Computed values

| Formula | Case | Theory | Remark | Reaction energy, ΔE [eV] |
|---|---|---|---|---|
| a regular As-As bond near the interface of Al2O3 on As-terminated In0.5Ga0.5As(001) | 1.2 Å into the In0.5Ga0.5As from interface 1, the upper As-terminated (001) face of In0.5Ga0.5As against Al2O3, total charge 0, reaction: among the atoms of As-As + HF, a step that breaks As-As, Al-O and F-H and forms As-As, As-H, Al-F and Al-F | RPBE | one path at one site in one model; an end point may not be fully relaxed; the path dips below its start; not checked against measurements | -1.21 |
| unsaturated bond on Ge coordinated by three O atoms close to where nitrided GeO2 meets the Ge(001) surface | 5.1 Å into the amorphous GeO2 from interface 1, total charge 0, reaction: Ge• + H2 → Ge-H + H | r²SCAN+rVV10 | one path at one site in one model; the end was held apart, and is no minimum; not checked against measurements | 0.96 |
| host-network oxygen near the interface of a-InGaZnO4 covered by a-Al2O3 | 6.4 Å into the amorphous InGaZnO4 from interface 1, total charge +1, reaction: among the atoms of O-H, a step that breaks In-O, Zn-O and O-H and forms Zn-O and O-H | HISS | one path at one site in one model; not checked against measurements | 0.29 |
| regular bond between two silicon atoms near the Si(001)/Si4O5N2 interface | 1.0 Å into the Si from interface 1, total charge 0, reaction: among the atoms of Si-Si + HCl, a step that breaks Si-Si and Cl-H and forms Si-H, Si-Cl and Si-H | r²SCAN+rVV10 | one path at one site in one model; not checked against measurements | 0.22 |
| nitrogen vacancy near the interface of silicon (001) with Si2N2O | 1.4 Å into the amorphous Si2N2O from interface 1, total charge +1, reaction: among the atoms of the N vacancy + H2, a step that breaks N-Si, Si-Si and H-H and forms Si-H and Si-H | r²SCAN | one path at one site in one model; not checked against measurements | -0.25 |
| near-interface oxygen vacancy in a-SiO2/a-InGaZnO4, structural model 2 | 6.6 Å into the amorphous InGaZnO4 from interface 1, total charge +2, reaction: H in the O vacancy + H on a nearby anion → the vacancy + H2 | r²SCAN | one path at one site in one model; the end is hardly a minimum; the reactants have a lower arrangement; not checked against measurements | 1.29 |
| regular network Al-O bond near the interface of a-In3GaZn2O8 with an a-Al2O3 overlayer | 0.0 Å into the amorphous Al2O3 from interface 1, total charge 0, reaction: among the atoms of Al-O + H2, a step that breaks In-O, In-O, Zn-O, O-Al, O-Al, Al-O and H-H and forms Ga-H, Ga-O, In-H, Zn-O, Zn-O, O-Al, O-H and Al-O | HSE | one path at one site in one model; may include a change elsewhere in the stack; not checked against measurements | 0.36 |
| a regular Hf-O bond near the interface of orthorhombic Hf0.5Zr0.5O2(100) on amorphous SiO2 | 0.2 Å into the orthorhombic Hf0.5Zr0.5O2 from interface 1, total charge 0, reaction: among the atoms of Hf-O + H2O, a step that breaks Hf-O, O-Si and O-H and forms O-H | r²SCAN | one path at one site in one model; not checked against measurements | 0.22 |
| threefold-coordinated Si with two C and one N neighbours and an unpaired dangling bond, near the nitrided SiO2/4H-SiC(11-20) interface | 0.6 Å into the 4H-SiC from interface 1, total charge 0, reaction: Si• + HCl → Si-Cl + H | r²SCAN | one path at one site in one model; the start is hardly a minimum; the reactants have a lower arrangement; the products have a lower arrangement; not checked against measurements | -0.44 |
| Si dangling bond (backed by one Ge, one O and one Si) near the interface of HfO2/SiO2 on Si0.75Ge0.25(001) strained to Si | 0.6 Å into the Si0.75Ge0.25 from interface 1, the upper (001) face of Si0.75Ge0.25 against SiO2, total charge 0, reaction: Si• + HCl → Si-Cl + H | HISS | one path at one site in one model; the molecule starts bonded to another atom; the released atom ends up bonded, not free; an end point may not be fully relaxed; the products have a lower arrangement; not checked against measurements | 0.68 |
| an N dangling bond (backed by two Si and one Ga) near the interface of Si3N4 on the polar faces of GaN | 1.3 Å into the amorphous Si3N4 from interface 1, the Ga face, (0001), of GaN against Si3N4, total charge 0, reaction: N• + H2 → N-H + H | HSE | one path at one site in one model; the start was held apart, and is no minimum; the H2 is bound to the site; the released atom ends up bonded, not free; not checked against measurements | -0.56 |
| a Si dangling bond (backed by two Si and one O) near the interface of HfSiO4 on Si(001) | 0.6 Å into the Si from interface 2, the lower (001) face of Si against HfSiO4, total charge 0, reaction: Si• + HF → Si-F + H | LC-ωPBE | one path at one site in one model; the released atom ends up bonded, not free; an end point may not be fully relaxed; the path dips below its start; not checked against measurements | -0.63 |